Simulation summary

an adsorbed Al monomer at a type-B step (triangular microfacet) on Hf(0001) was studied in transition-state theory on r2SCAN+rVV10 with PBEsol's prefactor (remark: this method missed its lab check on barriers; the slab's magnetism may be an artefact; the prefactor is assumed, and may be tenfold off), where its rate per path of descending the step by exchange (25 °C) equals 1.3e+09 s⁻¹, its rate per path of descending the step by exchange (100 °C) equals 6.9e+09 s⁻¹, its rate per path of descending the step by exchange (250 °C) equals 4.6e+10 s⁻¹ and its rate per path of descending the step by exchange (400 °C) equals 1.3e+11 s⁻¹.